indium(III) phosphide (InP) in F-43m, ordered alloy with Sn substituting for 1 of 8 In atoms, neutral In7SnP8 supercell, space group F-43m, (111)[11-2] shear, all other stress components relaxed; DFT (r2SCAN); d(In–P) of the most stretched bond at shear strain γ = 17.5% 2.541 Å; d(In–P) of the most stretched bond at shear strain γ = 21% 2.549 Å; d(In–P) of the most stretched bond at shear strain γ = 24.5% 2.561 Å; d(In–P) of the most stretched bond at shear strain γ = 28% 2.575 Å; d(In–P) of the most stretched bond at shear strain γ = 31.5% 2.591 Å; d(In–P) of the most stretched bond at shear strain γ = 35% 2.610 Å